Compound, Space group, Case, Method, Remark, Result
gas-phase dissociative electron attachment e⁻ + AcOnBu → nBu⁻ + OAc, -, parent molecule: butyl acetate, PBE0-D3(BJ)//ωB97X-D3(BJ), not checked against measurements, thermodynamic threshold (T = 0 K) 3.75 eV
GaN, P6₃mc, "substitutional Al on the Ga site at a mixed-type threading dislocation with b = a + c, Burgers vector b = 1/3⟨11-23⟩, ξ ∥ [0001], glide plane (11̄00), most stable core structure found, defect spacing of 10.4 Å along the dislocation line", r2SCAN, this method missed its lab check in Si; may not be converged with the cell's size, "defect–dislocation interaction energy at defect charge q = 0, with attraction counted as positive 0.12 eV"